DFT results

Within r²SCAN with semicore states, an O atom (bonded to 2 In, 1 Ga and 1 Zn at 1.80 to 2.48 Å) in low-density amorphous InGaZnO4 (5.53 g/cm³) (pristine, quenched model 5) (remark: such values missed their lab check; a learned potential made the glass) is found to have a ¹⁷O quadrupole coupling constant (C_Q) of 2.76 MHz.